Calculated properties

| formula | space group | case | functional | energy relative to the unstrained cell [meV/atom] | shear stress [GPa] |
|---|---|---|---|---|---|
| SrCd | Pm-3m | +3.38% shear strain between [001] and [110] | SevenNet-0 (machine-learned potential) | 1.367 | 0.383 |